Computed values

compound	symmetry	lab value	theory	r2SCAN gap without the coupling [eV]
NaGaTeS	I2₁2₁2₁, No. 24	-	r²SCAN	2.64
Sr2TeS	P63/mmc	-	r²SCAN	2.00
AgHgTeI	R3m, No. 160	-	r²SCAN	0.24
AuInTe₂	I-42m, No. 121	-	r²SCAN	1.42
C₆H₆N₆S	P2₁/c, No. 14	-	r²SCAN	3.86
LiVN2	I-42d	-	r²SCAN	1.64
Tl₄CdV₅O₁₅Cl	P4, No. 75	-	r²SCAN	2.00
CuGaGeTe₄	I-4, No. 82	-	r²SCAN	0.39
RbScSn₂F₈	P-1, No. 2	-	r²SCAN	3.42
Ca₃Ta₂O₈	I4₁/a, No. 88	-	r²SCAN	4.75
Li₂BaGeSeS₃	Cm, No. 8	-	r²SCAN	2.33
NaLaOsH6	F-43m	-	r²SCAN	2.86
C₁₂H₁₀ClFN₂O₂	P-1, No. 2	-	r²SCAN	3.04
C4H10I3NZr	P-1	-	r²SCAN	2.22
C₂₇H₂₇NO₄	P1, No. 1	-	r²SCAN	4.09
C₁₀H₄ClMnO₄S	P-1, No. 2	-	r²SCAN	2.27
SrCaMg30O32	P4/mmm	-	r²SCAN	5.33
LiHf(CO3)(PO4)	Pmn21	-	r²SCAN	5.75
Ca₂I₃Br	P-3m1, No. 164	-	r²SCAN	4.17
Re2SCl8	C2/m	-	r²SCAN	0.08
TlCu2NbS4	Ama2	-	r²SCAN	1.77
Y₂CdCl₈	C2/m, No. 12	-	r²SCAN	4.19
Ca₂PaScP₄	P2/m, No. 10	-	r²SCAN	0.61
CoSbSe	P2₁3, No. 198	-	r²SCAN	0.71
magnesium metasilicate (MgSiO₃)	Pbca, No. 61	band gap 8.8 eV (enstatite, 300 K, normal-incidence specular reflectance)	r²SCAN	5.69
CsAgPdCl₆	P312, No. 149	-	r²SCAN	0.75
K2CaZn2O4	C2/m	-	r²SCAN	2.45
C₁₀H₈N₂O₂	Pc, No. 7	-	r²SCAN	3.30
BaSrAg₂H₆	C2/c, No. 15	-	r²SCAN	0.74
C₁₀H₆CoN₆NaO₈	P-1, No. 2	-	r²SCAN	2.60
Bi₂Cu₂O₂TeSe	P4mm, No. 99	-	r²SCAN	0.18
yttrium oxysulphate (Y₂O₂(SO₄))	C2/c, No. 15	-	r²SCAN	5.87